BaTiO₃ (perovskite, 8 f.u. cell, 2 Nd in place of Ba, 2 Al in place of Ti), stress-free SQS, one configuration, sp. gr. Cm, pseudocubic c ≥ b ≥ a; LDA (remark: the same calculation in r2SCAN+rVV10 missed its lab check; the cell is polar, so this may be a frozen ferroelectric's response); soft-mode frequency along the a axis: 43 cm⁻¹; soft-mode wavenumber along b: 92 cm⁻¹; c-axis soft-mode frequency: 92 cm⁻¹; soft-mode fraction of the ionic dielectric constant along a: 0.83; fraction of the b-axis ionic permittivity due to the soft mode: 0.16; c-axis soft-mode contribution normalized to the c-axis ionic dielectric constant: 0.16
α-In₂Se₃-structured In₂S₃ bilayer, face to face through the fourfold sides, AcBbA BcCaB → AcBbA CaAbC sliding, at 1 GPa vertical pressure, sites listed from the bottom up, capitals for anions; LDA (remark: not checked against measurements; a layer's own planes slip at some shifts, so it may keep its form only by symmetry); fixed lattice constant (a = a_monolayer): 3.824 Å; Δ(V_vac,top − V_vac,bottom): -20.8 mV; switchable out-of-plane polarization P_2D (half the absolute change in dipole per area): 0.092 pC/m; maximum shear stress along the interlayer sliding path: 582 MPa
bixbyite indium(III) oxide, ruthenium-on-indium substitution (Ru_In), indium site having 6 oxygen neighbours, mean distance 2.18 Å, excess of spin-up over spin-down worth 2 μB at charge +1 and 1 μB at charge 0; HISS (remark: such values missed their lab check); vertical photoionization energy for electron emission from charge state 0: 1.62 eV
gaseous SiH(CH2CH3)3; ωB97X-D3(BJ); dipole moment μ: 0.62 D